First-principles data

formula; space group; functional; calculated energy gap [eV]
aminopyrine (C₁₃H₁₇N₃O); P2₁; hybrid DFT (HSE06); 4.7
Na₂CuCl₄; C2/m; r²SCAN+U; 1.7
Mn₃Si₂Se₆; P3̄1c; hybrid DFT (HSE06); 2.2
Na2Sr3Br8; C2/m; r²SCAN+rVV10; 5.0